Calculations on TlAgHgS2 (C2/m) with r2SCAN+rVV10 yield an avg. Bader charge (Tl) of 0.58 e, an avg. Bader charge (Ag) of 0.35 e, an avg. Bader charge (Hg) of 0.50 e and an avg. Bader charge (S) of -0.72 e.
Calculations on BaMn2FeH8 (P-3) with r2SCAN shifted to the HSE06 gap yield a static refractive index n(0) of 2.26, an optical permittivity ε_opt of 5.10, a n at 589 nm of 2.38, a double refraction at long wavelengths of 0.129, a birefringence Δn at 589 nm of 0.158 and a V_d of 12.
With r2SCAN, we obtain for YbP5 (P2_1/m) a C46 of -7.7 GPa.
Calculations on Ba3CoScO6 (R-3c) with r2SCAN+U yield an electron DOS effective mass of 14 mₑ, an effective density of states at the conduction band edge at 300 K of 1.3e+21 cm⁻³, a spacing of the two lowest CBs of 0.00 eV, a hole effective mass m_h* of 7.6 mₑ, a hole DOS effective mass of 7.3 mₑ and an effective density of states at the valence band edge at 300 K of 5e+20 cm⁻³.
With r2SCAN+rVV10, we obtain for YScSbSe (R3m) a site-resolved magnetic moment (Y) of 0.17 μB and a site-resolved magnetic moment (Sc) of 0.08 μB.
Calculations on Cr2Se2ICl (Pmm2) with r2SCAN+rVV10 yield an effective electron mass in the b direction of 0.21 mₑ, a m_e*[100] of 8.9 mₑ and an effective electron mass in the c direction of 15 mₑ.
Calculations on Ti2Pt3Cu4 (C2/m) with r2SCAN yield a Ti 3d projected DOS at the Fermi level (states/eV per Ti atom) of 0.80, a Pt 5d projected DOS at the Fermi level (states/eV per Pt atom) of 0.20 and a Cu 3d projected DOS at the Fermi level (states/eV per Cu atom) of 0.089.
Calculations on Zr2CO (C2/c) with r2SCAN yield a spectral width of the hyperbolic regime of 0.00 eV and an interband ε_2 averaged over 800–2500 nm of 32.
Calculations on Na2ErScTe4 (P2/m) with r2SCAN+rVV10 yield a m*_h,a of 0.32 mₑ, a hole eff. mass (b direction) of 0.36 mₑ and an effective mass of holes along c* of 2.8 mₑ.
With r2SCAN, we obtain for Ca2NiAl3 (P63/mmc) a volume of 19.4 Å³/atom.
With r2SCAN, we obtain for Cs2Eu(CO3)2 (R-3m) an E_form of -2.10 eV per atom.
With r2SCAN, we obtain for Sc5NiRh4 (P4/mmm) a net spin moment of 0.00 μB per atom.
Calculations on K3Pb2PaS6 (C2/m) with r2SCAN+rVV10 yield a ΔE(VB1–VB2) of 0.52 eV.
With r2SCAN+rVV10 shifted to the HSE06 gap, we obtain for GeH2SI2 (Cmc2_1) a calculated absorption onset energy minus bandgap of 0.20 eV, a threshold energy for direct absorption of 10 per micrometer of 2.24 eV, an optical absorption coefficient for vertical transitions at a wavelength of 589 nm of 0.00 per μm and an ideal solar cell efficiency for a 0.5 μm thick absorber with direct absorption only of 17.1 %.
Calculations on CsTl2AgBr4 (Cmcm) with r2SCAN+rVV10 yield a VBM-referenced center of mass of the occupied Ag 4d partial DOS of -2.63 eV, an occupation n_4p per Br atom of 5.5 and a VBM-referenced center of mass of the occupied Br 4p partial DOS of -2.11 eV.
With r2SCAN+rVV10, we obtain for Na3BaSr2Bi3 (Amm2) an electron DOS effective mass of 0.099 mₑ, an effective density of states at the conduction band edge at 300 K of 7.8e+17 cm⁻³, a spacing of the two lowest CBs of 0.31 eV, a hole effective mass m_h* of 0.44 mₑ, a hole DOS effective mass of 0.60 mₑ and an effective density of states at the valence band edge at 300 K of 1.2e+19 cm⁻³.
Calculations on BaSrMg2 (P4/mmm) with r2SCAN yield a density of states at the Fermi energy of 0.88 per eV per atom.
With r2SCAN+U, we obtain for Sr2Ca6Mn7FeO24 (Amm2) a mean Bader atomic volume of strontium of 14.6 Å³, a mean Bader atomic volume of calcium of 11.5 Å³, a mean Bader atomic volume of manganese of 6.3 Å³, a mean Bader atomic volume of iron of 6.3 Å³ and a mean Bader atomic volume of oxygen of 11.5 Å³.
Calculations on Mn5Ga2Si (I4/mmm) with r2SCAN yield an interband contribution to ε_2 at 3 eV of 14 and an interband contribution to ε_2 at 5 eV of 12.
Calculations on CuSbTe (C2/m) with r2SCAN+rVV10 yield a ρλ product along the least favorable axis of 519 ×10⁻¹⁶ Ω m².
Calculations on CuAgAl (I4mm) with r2SCAN (remark: metallic, and in good metals electrons carry most of the heat) yield a K/μ of 3.33, a longitudinal sound velocity of 4.81 km s⁻¹, a transverse speed of sound of 2.23 km s⁻¹, a Debye sound velocity v_D of 2.51 km s⁻¹, a Debye temperature θ_D of 308 K and a κ_ph,min of 0.87 W/m·K.
With r2SCAN+U, we obtain for V2O3 (Pbca) an E_form of -2.49 eV per atom. In the lab, V2O3 (hexagonal, R-3c) shows a formation enthalpy of -1218.8 kJ/mol, or -2.5264 eV/atom (298 K).
With r2SCAN, we obtain for EuCrH5 (Pnma) a calculated E_g of 0.00 eV.
With r2SCAN, we obtain for HfTiCu4Al2 (P4/mmm) a ρλ product along the least favorable axis of 13.1 ×10⁻¹⁶ Ω m².